First-principles data

crystal, symmetry, system, method, remark, result
CH3C(CH2)OH adspecies on the Al termination of RuAl(100), -, -, detailed balance with unit sticking on optB88-vdW//rev-vdW-DF2, the same calculation in rev-vdW-DF2 missed its lab check on binding energies, log10 of the rate constant for desorption in s⁻¹ at 200 °C 2.4; log10 of the rate constant for desorption in s⁻¹ at 300 °C 5.1; log10 of the rate constant for desorption in s⁻¹ at 400 °C 7.0
InP (F-43m) with C replacing 1.56% of the P atoms (3.1×10²⁰ cm⁻³), -, "neutral dopants in a periodic supercell, lattice constants fixed at the undoped r2SCAN+rVV10 values, without SOC", LAK on r²SCAN geometries, the same calculation in HSE06 missed its lab check, calculated dopant-induced band-gap change ΔEg between host-derived band edges -0.069 eV
zircon-type HfSiO4, -, "Hf vacancy, charge -1, spin 1/2, about C1 symmetry, nucleus: Si with 4 O at 1.63 Å, 3.45 Å from the atom with the most spin", HSE06, this charge is never the stable one, spin-up minus spin-down electron count in the atom's Voronoi cell 0.000 electrons
the gas-phase oxygen transfer MoCp2 + N2O → MoOCp2 + N2, -, -, r²SCAN-D4//ωB97X-D3(BJ), the same calculation in ωB97M-V missed its lab check on activation energies; spin-contaminated, ΔH‡(298 K) relative to separated reactants on the singlet surface -78.5 kJ mol⁻¹
AlN, -, "K on the Al site, global-minimum configuration found for each charge state", r2SCAN, not checked against measurements, transition level ε(−1/−2) measured from the VBM 1.72 eV; pressure coefficient of ε(-1/-2) − EV 8 meV/GPa; d[EC − ε(-1/-2)]/dP 34 meV/GPa
cubic Rh, Fm-3m, "free-standing (111) slab, 1.76 nm thick,, 8-layer slab", r2SCAN, "the relaxation wasn't fully converged; magnetic here, unlike the bulk, perhaps spuriously; its moments are unsure; functionals differ widely on its moments", Fermi-level DOS per atom 1.36 states/(eV atom)
clean GaN(10-10), -, "surface Ga atom (bonded to 3 N, and to S of the adsorbate; 0.1 Å above the adsorbate-free surface's top heavy atom) beside reacted H2S (split into SH (on Ga) and H (on N)), coverage 1.01 × 10¹⁴ cm⁻²", PBEsol ΔSCF on r²SCAN+rVV10 geometries, "its lab check passed, but had no case like this; its calibration, in a metal, may not carry over; other products may be lower", binding energy Eb of the gallium 2p3/2 level with respect to the vacuum level of the surface without adsorbates (calibrated to one measured line) 1121.87 eV
ion-pair dissociation of gaseous TaI into Ta⁺ and I⁻ by electron impact, -, -, r²SCAN-D4//ωB97X-D3(BJ), not checked against measurements; a ground state's spin is unsure; an atom's spin-orbit lowering may be too small, thermochemical threshold at 0 K 7.20 eV
amorphous In-Ga-Zn oxide (In:Ga:Zn = 4:1:1), -, "O atom (bonded to 3 In and 1 Zn; 3.47 Å from the defect) at interstitial H (charge -1; as H on metal; nearest metals Zn at 1.8 Å, In at 1.8 Å, In at 2.8 Å, Ga at 2.9 Å and In at 3.0 Å)", r2SCAN, such values missed their lab check; a learned potential made the glass; usually not the lowest form at this charge, ¹⁷O quadrupole coupling C_Q (eQV_zz/h) 2.20 MHz; ηQ 0.48
gas-phase reaction Sn(OtBu)4 → Sn(OtBu)3 + OtBu, -, -, r²SCAN-D4//PBE0-D3(BJ), not checked against measurements, bond dissociation enthalpy at 298 K 297.6 kJ mol⁻¹
the reaction MoO(NH)Cl4* → MoO(HCl)NCl3* on Mo/N-terminated β-Mo2N(001), -, -, r²SCAN+rVV10//rev-vdW-DF2, this method puts whole depositions too far uphill, reaction energy at infinite separation of the adsorbed species 0.35 eV
SiClF3* → SiClF2* + F* on the Si-terminated NiSi2(111) surface, -, -, r²SCAN+rVV10//rev-vdW-DF2, not checked against measurements, reaction energy at infinite separation of the adsorbed species -0.72 eV